amorphous SiO2 with 4.1 Si-CH3 per nm², C atom (in a molecule with no bond to the surface; bonded to 3 H and N; one of 6 alike) of intact adsorbed HfCp(NMe2)3, coverage 0.69 per nm² by r2SCAN ΔSCF on r2SCAN+rVV10 geometries (remark: its lab check passed, but had no case like this; one small patch, and a learned potential made the glass) -> BE(C 1s) relative to E_vac of the surface prior to adsorption (single-line experimental calibration) 289.89 eV